Calculated properties

DFT-PBEsol gives a neutral iron vacancy in FeAl<sub>2</sub> (Fddd) (48-atom cell, Fe-rich) a defect formation energy of 2.39 eV.
DFT (r2SCAN) predicts that a neutral interstitial hydrogen atom in Ba<sub>8</sub>ZnGa<sub>2</sub> (P-1) (33-atom cell, from the pure elements) has a defect formation energy of -0.81 eV.